DFT results

Crystal  Case  Method  Remark  Result
(111) surface of silicon with one H atop every top-layer Si atom  etch step (*Si)3SiF + HF(g) + H2O(g) → (*Si)2SiF2 + *SiH + H2O(g) (HF breaking the Si-Si back bond, with H2O as the proton's relay), 1.15 nm² cell  transition-state theory on r²SCAN+rVV10  this method missed its lab check on barriers; a lower path may exist; other bonds change too  log10 of the kinetic constant in s⁻¹ for the adsorbed molecule passing over the barrier at 25 °C -17.6; log10 of the kinetic constant in s⁻¹ for the adsorbed molecule passing over the barrier at 250 °C -5.3; log10 of the kinetic constant in s⁻¹ for the adsorbed molecule passing over the barrier at 600 °C 1.2
H:Si0.5Ge0.5(100)-2×1 (two H per dimer, one on each atom)  reaction Si-H* + TiCl4 → Si-TiCl3* + HCl (ligand exchange on a hydrogen-ended surface), 1.22 nm² cell  transition-state theory on HSE06-D3(BJ)//r²SCAN+rVV10  not checked against measurements; one random arrangement of the alloy  log10[k(300 °C)/s⁻¹], starting from the adsorbed state 0.7; log10[k(400 °C)/s⁻¹], starting from the adsorbed state 2.6